DFT results

[a thermal average over PBEsol's bands (fitted to HSE06's)] SnInAgS₄ [Imma]: electron effective mass for conductivity calculations = 0.19 m_e